Formula & Symmetry & Method & Result & measured \\
\hline
Ti4Co4SbAs3 & P-43m & PBE & mass density 7.001 g/cm^3; average nearest-neighbour interatomic distance 2.445 Å; lattice constant a 5.683 Å; avg. distance from Sb to its 4 NNs 2.510 Å; avg. distance from As to its 4 NNs 2.445 Å & - \\
GeSeS & Ima2 & PBE+D3(BJ) & mass density 3.784 g/cm^3; average nearest-neighbour interatomic distance 2.297 Å; lattice constant a 5.995 Å; unit cell dimension b 5.884 Å; cell parameter along the c axis 9.139 Å; avg. distance from Se to its 2 NNs 2.381 Å & GeSeS (α): density = 4 g/cm³ \\
AuIn & #6 & r2SCAN & mass density 11.93 g/cm^3; average nearest-neighbour interatomic distance 2.798 Å; lattice constant a 6.893 Å; unit cell dimension b 3.893 Å; cell parameter along the c axis 8.506 Å; conventional-cell β 108.1 degrees & - \\
Mn9Cu3CN2 & #164 & PBEsol & mass density 7.627 g/cm^3; average nearest-neighbour interatomic distance 2.025 Å; lattice constant a 5.301 Å; cell parameter along the c axis 6.488 Å; avg. distance from N to its 6 NNs 1.869 Å; avg. distance from C to its 6 NNs 1.884 Å & - \\
Cu5NiO8 & #166 & PBEsol & mass density 6.116 g/cm^3; average nearest-neighbour interatomic distance 1.910 Å; lattice constant a 5.763 Å; cell parameter along the c axis 14.29 Å; avg. distance from Ni to its 4 NNs 1.894 Å; avg. distance from Cu to its 4 NNs 1.953 Å & - \\
spinel zinc indate & #227 & PBEsol & mass density 6.688 g/cm^3; average nearest-neighbour interatomic distance 2.068 Å; lattice constant a 8.934 Å; avg. distance from Zn to its 4 NNs 2.022 Å & - \\
Bi2ScSbS3Te3 & #8 & PBE+D3(BJ) & mass density 6.325 g/cm^3; average nearest-neighbour interatomic distance 2.756 Å; lattice constant a 19.80 Å; unit cell dimension b 4.045 Å; cell parameter along the c axis 7.058 Å; conventional-cell β 98.91 degrees & - \\
Li4AgAuF10 & #38 & PBE & mass density 3.618 g/cm^3; average nearest-neighbour interatomic distance 1.889 Å; lattice constant a 9.744 Å; unit cell dimension b 4.722 Å; cell parameter along the c axis 10.43 Å; avg. distance from Ag to its 4 NNs 1.966 Å & - \\
In3Ga2P2As3 & #44 & PBEsol & mass density 5.170 g/cm^3; average nearest-neighbour interatomic distance 2.465 Å; lattice constant a 4.104 Å; unit cell dimension b 20.64 Å; cell parameter along the c axis 5.845 Å; avg. distance from Ga to its 4 NNs 2.434 Å & - \\
Sn2SiGe3 & Cmc21 & PBE & mass density 4.972 g/cm^3; average nearest-neighbour interatomic distance 2.510 Å; lattice constant a 12.68 Å; unit cell dimension b 7.323 Å; cell parameter along the c axis 6.956 Å; avg. distance from Si to its 4 NNs 2.434 Å & - \\
Al4B4N4As3P & #187 & PBE+D3(BJ) & mass density 3.269 g/cm^3; average nearest-neighbour interatomic distance 1.850 Å; lattice constant a 6.451 Å; cell parameter along the c axis 6.525 Å; avg. distance from As to its 3 NNs 1.881 Å; avg. distance from P to its 3 NNs 1.806 Å & - \\
BaSrTi2O6 (BST50) & #225 & PBE & mass density 5.449 g/cm^3; average nearest-neighbour interatomic distance 2.160 Å; lattice constant a 7.979 Å; avg. distance from Ti to its 6 NNs 1.995 Å & - \\
MgMn6Al2GaAs3 & P-6m2 & PBE & mass density 6.213 g/cm^3; average nearest-neighbour interatomic distance 2.565 Å; lattice constant a 5.104 Å; cell parameter along the c axis 8.322 Å; avg. distance from Ga to its 6 NNs 2.567 Å; avg. distance from Al to its 6 NNs 2.549 Å & - \\
Mg2CrMoO8 & #38 & PBEsol & mass density 3.570 g/cm^3; average nearest-neighbour interatomic distance 1.757 Å; lattice constant a 6.349 Å; unit cell dimension b 5.623 Å; cell parameter along the c axis 8.457 Å; avg. distance from Cr to its 4 NNs 1.653 Å & - \\
Hf2ZrSnSi4O16 & #115 & PBEsol & mass density 6.011 g/cm^3; average nearest-neighbour interatomic distance 1.712 Å; lattice constant a 6.565 Å; cell parameter along the c axis 5.995 Å; avg. distance from Sn to its 8 NNs 2.194 Å; avg. distance from Zr to its 8 NNs 2.191 Å & - \\
Rb2TeBrCl5 & #107 & LDA & mass density 3.704 g/cm^3; average nearest-neighbour interatomic distance 2.761 Å; lattice constant a 7.048 Å; cell parameter along the c axis 10.03 Å; nearest-neighbor distance averaged over Cl atoms 2.526 Å; nearest-neighbor distance averaged over Br atoms 2.659 Å & - \\